We ran PBEsol ΔSCF on r2SCAN+rVV10 geometries on a surface Al atom (bonded to 4 O and F, and to O of the adsorbate; 1.7 Å below the adsorbate-free surface's top heavy atom) beside intact adsorbed hexafluoroacetylacetone (enol) on amorphous Al<sub>2</sub>O<sub>3</sub> with a surface fluorine density of 7.2 nm⁻² (surface concentration Γ = 0.90 nm⁻²) (remark: its lab check passed, but had no case like this; one small patch, and a learned potential made the glass; the surface is metastable, as it has a lower form; its calibration, in a metal, may not carry over) and found that its Al 2p3/2 core ionization energy (relative to the vacuum level of the surface with no adsorbate, calibrated using one experimental peak) is 81.58 eV. We ran PBEsol on rescaled r2SCAN geometries on an excess nitrogen atom in a-Ru<sub>80</sub>P<sub>20</sub> (one structural model, bottleneck (highest saddle) of the easiest percolating pathway, distances to Ru: 1.87, 1.89, 1.93 Å, zero-point energy neglected) (remark: not checked against measurements; for H in metallic glasses such barriers are mostly above the measured ones; a learned potential made the glass) and found that its E<sub>a</sub> for permeation from N<sub>2</sub>(g) per atom is 1.55 eV and its energy barrier to diffusion E<sub>diff</sub> is 1.54 eV. We ran r²SCAN on a Ga atom (bonded to 4 O; 3.90 Å from the defect) at an O vacancy holding two H (charge +2; as one H on metal and a hydroxyl; the missing O was bonded to 2 Ga and 2 Zn; nearest metals Ga at 1.9 Å, Zn at 1.9 Å, Ga at 2.4 Å, Zn at 2.5 Å and Zn at 3.3 Å) in amorphous gallium zinc oxide with an atomic Ga:Zn ratio of 2:1 (remark: such values missed their lab check; a learned potential made the glass) and found that its ⁷¹Ga quadrupole coupling constant (C_Q) is 23.9 MHz and its quadrupolar asymmetry is 0.24. We ran RPBE//rev-vdW-DF2 on the reaction AlH2(N(CH3)3)* → AlH2* + N(CH3)3* on Al/Ru-terminated RuAl(110) and found that its activation barrier relative to the adsorbed reactant is 1.91 eV. When a substitutional N impurity at the O site in ordered Hf<sub>0.5</sub>Zr<sub>0.5</sub>O<sub>2</sub> (space group Pc) (at an O site coordinated by 2 Hf and 1 Zr (mean distance 2.11 Å), magnetic moment 0 μB in charge state +1 and 1 μB in charge state 0) is calculated with HISS (remark: a lower electronic state was found; one charge is never the lowest (negative U); one vibration describes it poorly; the host also self-traps holes; such barriers missed their lab check, and real ones can be far lower), the classical h⁺ capture barrier (CCD curve crossing, q<sub>initial</sub> = 0) is 0.01 eV. When a substitutional Au impurity at the Ga site in luzonite Ga<sub>0.75</sub>Al<sub>0.25</sub>As (space group P-43m) (ordered alloy, chemical potentials referenced to the elemental phases) is calculated with rev-vdW-DF2 with HSE06 band edges (remark: not checked against measurements), the formation energy for E<sub>F</sub> in the middle of the band gap is 2.07 eV and the defect charge state q (E<sub>F</sub> at midgap) is -1 e. We ran r²SCAN on an O atom (bonded to 2 Ga and 1 Zn; 3.59 Å from the defect) at interstitial H (charge +1; as a hydroxyl; nearest metals Ga at 2.4 Å, Ga at 2.5 Å, Ga at 2.6 Å, Zn at 2.9 Å and Zn at 3.1 Å) in amorphous gallium zinc oxide with an atomic Ga:Zn ratio of 1:1 (remark: such values missed their lab check; a learned potential made the glass; includes a lasting rearrangement of the glass) and found that its ¹⁷O NMR quadrupolar coupling parameter C_Q is 5.17 MHz and its quadrupolar asymmetry is 0.46. We ran LC-ωPBE-D3(BJ)/SMD//B3LYP-D4 on the aqueous cleavage of the Si-O bond of Si(OH)3-OC2H5 (a cluster model of deposited SiO2) by water (helped by H3PO4) (3 further explicit waters, etchant at 1 mol/L, associative path) (remark: this method missed its lab check) and found that its activation free energy at 25 °C (largest rise from the reactants or any earlier minimum) is 68.5 kJ/mol and its log10 of the per-bond transition state theory rate in s⁻¹ at 25 °C in 1 M etchant is 0.8. When an N atom (in C16H41HfN4; bonded to H, 2 C and Hf) of reacted Hf(NEt2)4 (turned into C16H41HfN4 (with H from the slab, on O)) on hydroxylated monoclinic HfO2(-111), with 2.3 terminal OH and 2.3 bridging OH per nm² (coverage 0.57 per nm²) is calculated with PBEsol ΔSCF on r2SCAN+rVV10 geometries (remark: its lab check passed, but had no case like this; other products may be lower), the N 1s core ionization energy (relative to the vacuum level of the surface with no adsorbate, calibrated using one experimental peak) is 404.35 eV. We ran r2SCAN+rVV10 on In_5 on unpassivated Si(100) p(2×2) (buckled-dimer reconstruction) (no reaction with the surface) (remark: this method missed its lab check; the flat form isn't level) and found that its energy of the heaped or upright form relative to the flat-lying form is 0.16 eV. When a substitutional Y impurity at the Al site next to H at an interstitial site in wurtzite aluminium nitride (charge -1, Cs symmetry, local vibrational mode: the 3rd highest of 3) is calculated with PBEsol at r2SCAN's lattice, the harmonic vibrational frequency is 1246 cm^-1. We ran harmonic transition-state theory on optB88-vdW//rev-vdW-DF2 on IrF<sub>2</sub>* + H* -> IrF* + HF* on Ir (100) (remark: the same calculation in rev-vdW-DF2 missed its lab check on barriers) and found that its log10 of the forward rate coefficient in s⁻¹ per surface site at 200 °C, for unit coverages of the reactants is 7.3, its log10 of the forward rate coefficient in s⁻¹ per surface site at 300 °C, for unit coverages of the reactants is 8.3, its log10 of the forward rate coefficient in s⁻¹ per surface site at 400 °C, for unit coverages of the reactants is 8.9 and its log10(k<sub>rev</sub>/s⁻¹) at 300 °C, per site at unit coverages is 4.9. We ran HSE06 (relaxed in HSE06) on a-In-Ga-Zn-O (In:Ga:Zn = 5:1:6) containing an O_i defect (remark: a learned potential made the glass; not checked against measurements; it may sooner change its charge at most sites; a lower hop is often missed) and found that its standard deviation over sites of the lowest single-hop barrier (charge 0, the O-O bond passes to another pair of O) is 0.34 eV. We ran r2SCAN+rVV10 on non-polar orthorhombic HfO<sub>2</sub> (space group Pbcn) doped with 12.5 cat.% Ce (epitaxially strained to the (111) plane of the polar phase at +2% biaxial strain, in its own lowest-energy orientation, single Hf<sub>28</sub>Ce<sub>4</sub>O<sub>64</sub> SQS) (remark: not checked against measurements) and found that its minimum pseudocubic lattice parameter is 5.062 Å, its intermediate axis length of the pseudocubic unit cell is 5.235 Å and its longest cell edge in the pseudocubic setting is 5.526 Å. When boundary diffusion of the substitutional-Nb/Al-site-vacancy pair along the Σ3 (111) symmetric tilt boundary with [1-10] tilt axis in CsCl-type IrAl is calculated with GGA-PBEsol (remark: not checked against measurements), the defect segregation energy, E<sub>seg</sub>, from the IrAl bulk to the boundary (negative for attraction) is -0.52 eV. When a substitutional Li impurity at the Al site in ordered In<sub>0.25</sub>Al<sub>0.75</sub>P (space group P-43m) (atomically ordered alloy) is calculated with HSE, the full width at half maximum of the emission band at 300 K for electron capture at charge -1 is 0.33 eV. We ran HSE06 on r2SCAN+rVV10 geometries on a coherent, periodic (110) multilayer of perovskite-phase CaTiO<sub>3</sub> and CaZrO<sub>3</sub> ((m, n) = (1, 1) cation layers, stress σ = 0, space group P21/c) (remark: not checked against measurements) and found that its theoretical VBM–CBM gap is 4.99 eV. When one N2 molecule in non-crystalline LaAlO<sub>3</sub> (most stable site in a single supercell, center 2.39 Å from the nearest unperturbed host atom, shortest guest–host distance d(N–Al) = 2.25 Å) is calculated with r2SCAN on r2SCAN+rVV10 geometries (remark: not checked against measurements; a learned potential made the glass; bonds of the glass change), the solution energy E<sub>sol</sub> (gas-phase reference, negative = bound) is 0.95 eV. When aniline adsorbed on fluorinated MgO(111), with 13.1 bridging F per nm² (molecular adsorption, coverage 1.09 nm⁻²) is calculated with r2SCAN+rVV10 (remark: not checked against measurements), the energy of adsorption, negative when adsorption is favorable is -0.50 eV. We ran r2SCAN+rVV10//rev-vdW-DF2 on the elementary step (CH3)2NNH2* → CH3N(CH2)NH2* + H* on CH2CHCH2-covered Ru(0001) with 2.9 preadsorbed CH2CHCH2 per nm² (slab area 1.02 × 10⁻¹⁴ cm² per cell) (remark: the same calculation in rev-vdW-DF2 missed its lab check on clean surfaces' barriers) and found that its activation barrier relative to the adsorbed reactant is 0.48 eV and its change in apparent activation energy relative to the clean surface, both measured from the gas phase is 0.69 eV. We ran r2SCAN molecular dynamics on the recoil ejection of Cu from the surface of H/Cu(111) at a coverage of 4.6 atoms/nm² (Cu launched straight out along the surface normal, E<sub>recoil</sub> = 5.359 eV, 9×Cu-Cu + 2×Cu-H bonds, 0.91 Å under the highest atom, A = 0.66 nm², T = 0 K, one run) and found that its E<sub>kin</sub>,⊥ of the Cu atom at 13.99 fs is 5.07 eV, its E<sub>kin</sub>,⊥ of the Cu atom at 27.19 fs is 4.64 eV, its E<sub>kin</sub>,⊥ of the Cu atom at 40.39 fs is 3.96 eV, its E<sub>kin</sub>,⊥ of the Cu atom at 55.79 fs is 2.97 eV, its E<sub>kin</sub>,⊥ of the Cu atom at 73.39 fs is 2.00 eV and its E<sub>kin</sub>,⊥ of the Cu atom at 97.59 fs is 0.95 eV. We ran r²SCAN on an O atom (bonded to 3 Ga; 2.60 Å from the defect) at an O vacancy (charge +2; the missing O was bonded to 3 Ga; nearest metals Ga at 1.8 Å, Ga at 1.9 Å, Ga at 2.6 Å, Ga at 3.2 Å and Ga at 3.3 Å) in amorphous gallium zinc oxide with an atomic Ga:Zn ratio of 5:1 (remark: such values missed their lab check; a learned potential made the glass; includes a lasting rearrangement of the glass) and found that its ¹⁷O NMR quadrupolar coupling parameter C_Q is 5.50 MHz and its quadrupolar asymmetry is 0.66. When the reaction Si2H6 → SiH3* + SiH3* (dissociative adsorption) on adsorbate-free Ta(110) (surface cell area 1.23 nm²) is calculated with r2SCAN+rVV10 (remark: other bonds change too), the zero-point vibrational contribution to the energy of reaction, with the separated reactants as the zero of energy and the product as the final state is -0.05 eV. We ran LDA on polar orthorhombic (Pca21) HfO<sub>2</sub> with La on 6.25% of the cation sites and W on 3.12% of the cation sites (no applied stress, one SQS realization with cell contents Hf<sub>29</sub>La<sub>2</sub>WO<sub>64</sub>) (remark: not checked against measurements) and found that its tr(ε<sub>∞</sub>)/3 is 5.25.